DFT results

MACE-MPA-0 (machine-learned potential) gives a N-for-O substitution (site 3 of 3) in Ru3TiO8 [Cmmm] (1/16 substitution) a ΔE_sub of 2.3 eV.